First-principles data

We ran N12 on a neutral tin vacancy (V_Sn) in SnMnTl₂Te₄ [I4̄2m] (32-atom cell, from the pure elements) (remark: not the ground state; doubtful: it includes the strain energy of another functional's geometry) and found that its formation energy E_f is 2.21 eV.